Simulation summary

CsSn2Br5 (#140), electron carriers by r2SCAN with spin–orbit coupling => maximum S²σ/τ at 300 K for abs(S) ≥ 100 μV/K 7.1 ×10¹⁰ W/(m K² s), maximum S²σ/τ at 600 K for abs(S) ≥ 100 μV/K 14 ×10¹⁰ W/(m K² s)
SbS2 (#12), p-type carriers by HSE06 with spin–orbit coupling => maximum S²σ/τ at 300 K for abs(S) ≥ 100 μV/K 11 ×10¹⁰ W/(m K² s)